AlN (F-43m), interstitial Li at the intrinsic stacking fault on (111), charge +1 by PBEsol on rescaled r2SCAN geometries (VASP) (remark: not checked against measurements; uncertain by about 0.02 eV from the potential step across the fault) -> minimum segregation energy over sites in the planar fault, for the side of the polar fault on which the defect has the lower energy, negative if bound to the fault 0.477 eV, minimum segregation energy over sites near the planar fault, for the side of the polar fault on which the defect has the lower energy, negative if bound to the fault 0.003 eV
Pd substituting for one Si atom in the top layer of the Co/Si-terminated CoSi(100) surface by r2SCAN+rVV10 on rescaled rev-vdW-DF2 geometries (remark: the same calculation in rev-vdW-DF2 missed its lab check on pure metals; the slab may have a lower magnetic state) -> energy of the impurity at this site relative to the same kind of site 4.4 Å deep (negative means more stable here) -0.74 eV
Ti (titanium) (P63/mmc, hexagonal), Ti-site Ca at the energy barrier top for 1/3[-12-10] shear on (10-10) by PBEsol on r2SCAN geometries (remark: not checked against measurements) -> segregation energy at the site closest to the fault plane (negative = bound) -0.317 eV
CdSe (cadmium selenide) (P63mc, hexagonal), Na solute atom at an Cd lattice site near the I2 SF on (0001), in the q = -1 charge state by PBEsol on rescaled r2SCAN geometries (VASP) (remark: not checked against measurements; uncertain by about 0.01 eV from the potential step across the fault) -> dopant segregation energy at the site closest to the fault plane, taken from the side of the polar fault with the lower dopant energy, negative values meaning segregation is favored 0.036 eV, minimum segregation energy over sites near the planar fault, for the side of the polar fault on which the defect has the lower energy, negative if bound to the fault 0.007 eV
Ru in place of one Si atom 2.6 Å below the Si/Ti-terminated Ti5Si3(0001) surface by rev-vdW-DF2 (remark: this method missed its lab check on pure metals; run without spin, though it may be magnetic; reference state: run without spin, though it may be magnetic) -> energy of the impurity at this site relative to the same kind of site 5.1 Å deep (negative means more stable here) -0.36 eV
substitutional Zr replacing one N atom at a depth of 0.8 Å beneath the N-terminated ε-TaN(10-11) surface, off-site relaxation of Zr by BEEF-vdW on rescaled rev-vdW-DF2 geometries (remark: the same calculation in rev-vdW-DF2 missed its lab check on pure metals; reference state: metastable, as a structure with a displaced host atom lies over 1 eV lower) -> energy of the impurity at this site relative to the same kind of site 4.8 Å deep (negative means more stable here) -8.62 eV
Re (rhenium) (P63/mmc, hexagonal), Pt solute atom at an Re lattice site near the I2 SF on (0001) by RPBE on r2SCAN geometries (remark: not checked against measurements) -> segregation energy at the site closest to the fault plane (negative = bound) 0.266 eV, segregation energy at the lowest-energy site near the fault (negative = bound) 0.011 eV
Rh in place of one Ni atom 0.7 Å below the Ni-terminated δ-Ni2Si(100) surface, axes b < a < c by r2SCAN+rVV10 on rescaled rev-vdW-DF2 geometries (remark: the same calculation in rev-vdW-DF2 missed its lab check on pure metals) -> energy of the impurity at this site relative to the same kind of site 3.8 Å deep (negative means more stable here) 0.00 eV
Ag (silver) (Fm-3m, cubic), Pd replacing Ag at the coherent twin interface with (111) twin plane by PBEsol on rescaled r2SCAN geometries (VASP) (remark: not checked against measurements) -> segregation energy at the site closest to the fault plane (negative = bound) 0.020 eV, segregation energy at the lowest-energy site near the fault (negative = bound) 0.010 eV